Simulation summary

| Formula | Symmetry | Case | Method | Remark | Result |
|---|---|---|---|---|---|
| PtSSe | P3m1 | Bi dopant on a Se site (Bi(Se)) (site 2 of 5), 6.67% Bi-doped | GGA-PBEsol | - | electronic DOS in a window of about ±0.4 eV centered on the Fermi energy 0.244 states/eV per atom |
| NbWS2Se2 | P-6m2 | Ta dopant on a Nb site (Ta(Nb)), 1 out of 4 | DFT-LDA | - | electronic DOS in a window of about ±0.4 eV centered on the Fermi energy 0.391 states/eV per atom |
| BaCuZnAs2 | I-4m2 | Sr dopant on a Ba site (Sr(Ba)), 1 out of 5 | GGA-PBE | - | electronic DOS in a window of about ±0.4 eV centered on the Fermi energy 0.395 states/eV per atom |
| Hf2CN | R-3m | neutral antisite N on the C sublattice (N(C)), 28 atoms per supercell | GGA-PBE | - | electronic DOS in a window of about ±0.4 eV centered on the Fermi energy 0.238 states/eV per atom |
| MgCNi3 | Pm-3m | Li substituting for Mg, 12.5% Li | rVV10 | doubtful | electronic DOS in a window of about ±0.4 eV centered on the Fermi energy 0.662 states/eV per atom |
| LaBi2 | Cmce | Y dopant on a La site (Y(La)), 1 out of 8 | rev-vdW-DF2 | doubtful | electronic DOS in a window of about ±0.4 eV centered on the Fermi energy 0.462 states/eV per atom |
| Al4Zr2C5 | R-3m | - | AM05 | - | electronic DOS in a window of about ±0.4 eV centered on the Fermi energy 0.176 states/eV per atom |
| Zr2TaC3 | Immm | - | GGA-PBEsol | - | electronic DOS in a window of about ±0.4 eV centered on the Fermi energy 0.245 states/eV per atom; unscreened plasma energy averaged over polarisation directions 5.419 eV; ρ_0λ averaged over transport directions 12.34 10⁻¹⁶ Ω m²; energy of mixing ΔE_mix (reference states: TaC and ZrC, both in space group Fm-3m) -33.70 meV per atom |
| PtNiCuAl3 | R3m | - | optB86b-vdW | - | electronic DOS in a window of about ±0.4 eV centered on the Fermi energy 0.506 states/eV per atom |
| AlZn3 | P63/mmc | - | DFT-LDA | - | electronic DOS in a window of about ±0.4 eV centered on the Fermi energy 0.307 states/eV per atom |
| GaBSb2 | P3m1 | neutral antisite Ga on the Sb sublattice (Ga(Sb)) (next to 4 B), 32 atoms per supercell | GGA-PBEsol | - | electronic DOS in a window of about ±0.4 eV centered on the Fermi energy 0.141 states/eV per atom |
| PtSn3P2 | P1 | - | GGA-PBE | - | electronic DOS in a window of about ±0.4 eV centered on the Fermi energy 0.174 states/eV per atom |
| alpha-MoB | - | (110) slab, 5.5 Å thick layer | r²SCAN | - | electronic DOS in a window of about ±0.4 eV centered on the Fermi energy 0.505 states/eV per atom |
| ScTiN2 | P4/mmm | - | GGA-PBEsol | - | electronic DOS in a window of about ±0.4 eV centered on the Fermi energy 0.288 states/eV per atom |
| epsilon-Fe2N-type W2C | - | Ti dopant on a W site (Ti(W)), 16.7% Ti-doped | r²SCAN | - | electronic DOS in a window of about ±0.4 eV centered on the Fermi energy 0.413 states/eV per atom |
| MoReS3Se | P3m1 | As substituting for Se, 1 in 4 | PBE+D3(BJ) | doubtful: the cells may differ in a second way, such as a distortion that only some of them made, so their differences needn't come from the stated change | electronic DOS in a window of about ±0.4 eV centered on the Fermi energy 0.266 states/eV per atom |
| Ti8C5 | R-3m | neutral C vacancy (site 3 of 3), 26-atom cell | GGA-PBEsol | - | electronic DOS in a window of about ±0.4 eV centered on the Fermi energy 0.574 states/eV per atom |
| TiTaAgAl3 | Amm2 | neutral Ta vacancy, 36-atom cell | GGA-PBE | - | electronic DOS in a window of about ±0.4 eV centered on the Fermi energy 0.525 states/eV per atom |
| LiZn | P4/mmm | neutral Zn vacancy defect (Vac(Zn)), 32 atoms per supercell | GGA-PBEsol | - | electronic DOS in a window of about ±0.4 eV centered on the Fermi energy 0.299 states/eV per atom |
| Hf3TiC4 | Pm-3m | Si dopant on a C site (Si(C)) (next to 4 Hf and 2 Ti), 1 out of 16 | GGA-PBEsol | - | electronic DOS in a window of about ±0.4 eV centered on the Fermi energy 0.164 states/eV per atom |
| TaMoC2 | P-6m2 | - | r²SCAN | - | electronic DOS in a window of about ±0.4 eV centered on the Fermi energy 0.507 states/eV per atom |
| Zr3O | R-3c | N dopant on an O site (N(O)), 1 out of 8 | GGA-PBE | - | electronic DOS in a window of about ±0.4 eV centered on the Fermi energy 0.632 states/eV per atom |
| Mg2MnB6 | C2/m | neutral interstitial H atom (H(i)), 27 atoms per supercell | GGA-PBEsol | - | electronic DOS in a window of about ±0.4 eV centered on the Fermi energy 0.318 states/eV per atom; spin polarization near the Fermi level 1.72 %; largest local magnetic moment (spin contribution) 2.179 μB |
| PdAu | R-3m | - | rVV10 | doubtful | electronic DOS in a window of about ±0.4 eV centered on the Fermi energy 0.655 states/eV per atom |